Simulation summary

According to r²SCAN+rVV10, a vacuum-separated ZrO₂ (010) slab containing 6 cation planes and constructed from the non-centrosymmetric orthorhombic structure (space group Pca2_1) (c as the polar axis, biaxial strain of +1.5%, no adsorbates) (remark: this method missed its lab check; it may have no barrier to the lower form; only metastable) has a change from the bulk in the spacing between cation layers 1 and 2 (counted from the surface, mean of both faces) of -4.3 %, a change from the bulk in the spacing between cation layers 2 and 3 (counted from the surface, mean of both faces) of 0.5 % and a change from the bulk in the spacing between cation layers 3 and 4 (counted from the surface, mean of both faces) of -1.3 %.